HSE12s gives a Ni2SnSb(11-20) slab (space group P-6m2) (d_slab = 9.8 Å) a calculated bandgap of 0.00 eV.
DFT-HSE06 gives the (010) surface of CaPdCd (space group Pnma) (8.6 Å film) a calculated bandgap of 0.00 eV.
DFT-HSE06 predicts that AlSiCN (space group P3m1) has a calculated bandgap of 4.42 eV.
r2SCAN+rVV10 gives a Rh2Ni3(001) slab (space group Immm) (d_slab = 6.4 Å) a calculated bandgap of 0.00 eV.
DFT-HSE06 predicts that the (001) surface of SrNbO3 (space group Pnma) (5.7 Å film) has a calculated bandgap of 0.00 eV.
HSE12 predicts that a Ba2Sn3O8(110) slab (space group C2/m) (d_slab = 17.1 Å) has a calculated bandgap of 4.06 eV.
DFT-HSE06 gives the (010) surface of La2ScTiO6 (space group P21/c) (8.5 Å film) a calculated bandgap of 1.99 eV.
DFT-HSE06 predicts that Ba2YS3 (space group P-3m1) has a calculated bandgap of 0.00 eV.
DFT-HSE06 predicts that Ag2Cu3 (space group R-3m) has a calculated bandgap of 0.00 eV.
DFT (LDA) gives an atomically thin sheet of NbSnS2Se2 (space group C2/m) (2L) a calculated bandgap of 0.00 eV.
DFT-HSE06 gives a Co3Si(100) slab (space group Pmmn) (d_slab = 4.0 Å) a calculated bandgap of 0.00 eV. When bulk Co3Si (phase not stated) is measured, the band gap is 0 eV (metallic, no gap).
SG4 gives a perovskite BaHfS3(001) slab (d_slab = 13.8 Å) a calculated bandgap of 1.15 eV.